* bare Co(0001) vs. a-SiO2 (4.1 OH/nm²), initial uptake of bis(cyclopentadienyl)cobalt after the inhibitor aniline (100 Pa; a full layer wherever it stays), precursor at 10 Pa: transition-state theory on optB88-vdW//r²SCAN+rVV10 (no better than guessing on published processes) (remark: r2SCAN+rVV10 missed its lab check on sticking probabilities; first steps on ideal surfaces, not a film's selectivity; one patch of a glass that a learned potential made; the slab has a lower form; this approach missed its lab check on selectivity; uptake on Co(0001) may be too high) log10 of the relative uptake rate on Co(0001) versus SiO2 at 250 °C 1.3, log10 of the relative uptake rate on Co(0001) versus SiO2 at 350 °C 0.2